DFT results

Q: What does r2SCAN on r2SCAN+rVV10 geometries give for a free-standing (011) film of 8 cation layers cut from polar orthorhombic (Pca21) ZrO2 (polar axis c, at -3% biaxial strain, bare) (remark: not checked against measurements; it may have no barrier to the lower form; only metastable)?
A: The vacuum level offset ΔE_vac (positive polar face minus negative polar face) is -1.26 eV.

Task: estimate the r2SCAN+rVV10 result for a free-standing (111) slab of polar orthorhombic (Pca21) Hf₀.₅Zr₀.₅O₂ with 5 cation layers (Ps along c, interleaved Hf and Zr atomic layers, double-sided HF adsorption, 4 per side per 45 Å² cell) (remark: not checked against measurements; some molecules are loosely bound and turn easily; sensitive to the arrangement of H).
Answer: vacuum level offset ΔE_vac (positive polar face minus negative polar face) -2.48 eV and Δ(E_vac − E_VBM) relative to the bare film (bulk VBM, mean of the two faces) 0.33 eV

Q: What does LDA on r2SCAN+rVV10 geometries give for a freestanding polar orthorhombic (Pmn2_1) HfO₂ (011) slab with 5 cation layers (orientation referred to a 3.4 Å × 5.1 Å × 3.8 Å cell, in-plane strain εxx = εyy = +1.5%, uncovered faces) (remark: not checked against measurements; it may have no barrier to the lower form; only metastable)?
A: The vacuum level offset ΔE_vac (positive polar face minus negative polar face) is 0.00 eV.